Simulation summary

| compound | symmetry | system | functional | result |
|---|---|---|---|---|
| SnGe<sub>7</sub> | R3 | indium replacing germanium (In<sub>Ge</sub>) (site 1 of 3), on 1 of 28 sublattice sites | DFT-r2SCAN | N(E) within ~0.4 eV of E<sub>F</sub> 0.200 states/eV per atom |
| SnAu<sub>2</sub>Sb(11-20) slab | R-3m | slab thickness = 14.2 Å | DFT-HSE06 | N(E) within ~0.2 eV of E<sub>F</sub> 0.401 states/eV per atom |